Simulation summary

With GGA-PBEsol, we obtain for Cl at the asymmetric 104° grain boundary (2 -3 5)/(-1 0 -1) in MnP-type NiSi (lowest arrangement found, 3.16 solute atoms per nm²) (remark: not checked against measurements; the solute changed the boundary's structure; counted from an added atom in the bulk, though it's lower there on a host's site; a lower structure may exist) a segregation energy from an interstitial site in bulk NiSi (negative if bound) (mean per solute atom) of -4.33 eV.